Simulation summary

Calculations on YGe3 in Cmcm (at 4 GPa) with vdW-DF-cx yield a density of states within about 0.2 eV of the Fermi level of 0.301 states/eV per atom.
With HSE12, we obtain for C4H20Cl6Ir2O6 in P-1 (+1.5% uniaxial strain along [100]) a computed band gap of 4.27 eV.
Calculations on HgSnN2 in I-42d with vdW-DF-C09 yield an energy of formation of 0.20 eV per atom.
Calculations on beta-Ge3N4 in P6_3/m (+3.6% [1-100]/[11-20] shear strain) with r²SCAN yield an energy relative to the unstrained cell of 3.919 meV/atom and a shear stress of 2.802 GPa.